Computed values

crystal & symmetry & functional & result \\
\hline
TlSc$_{4}$S$_{3}$ & P6$_{3}$/mmc, hexagonal & r²SCAN & calculated density 5.14 g/cc; energy relative to the most stable decomposition products 3 meV per atom; E$_{coh}$ 5.08 eV per atom; Fermi-level density of states 0.52 per eV per atom \\
Al$_{2}$SnCl$_{8}$ & C2/c, monoclinic & HSE & computed VBM–CBM gap 4.99 eV \\